Simulation summary

| Formula | Space group | Theory | Theoretical band gap E_g [eV] |
|---|---|---|---|
| Tl2SeS | Fmmm, no. 69 | HSE06+D3 | 0.6 |
| Sb10Se3 | R-3m, no. 166 | HSE06 | 0.0 |
| Ni12Pt3Al | P4/mmm | r2SCAN | 0.0 |
| SrV3O7 | Pmmn, no. 59 | r2SCAN | 1.6 |